{"compound": "cadmium mercury telluride (CdHgTe2)", "space_group": "#160", "system": "Li incorporated on the Hg sublattice (LiHg), on 1 of 7 sublattice sites", "method": "r2SCAN", "a-axis lattice constant [Å]": 4.617, "c-axis lattice parameter [Å]": 22.68, "mean dopant–neighbour distance over the 4 closest atoms [Å]": 2.741, "atomic volume change ΔΩ/Ω0 [%]": -1.457}
{"compound": "Zn2Cd3S3Se2", "space_group": "#160", "method": "r2SCAN", "a-axis lattice constant [Å]": 4.080, "c-axis lattice parameter [Å]": 50.54, "calculated density [g/cm^3]": 4.938, "mean nearest-neighbour distance [Å]": 2.464, "shortest interatomic contact [Å]": 2.323}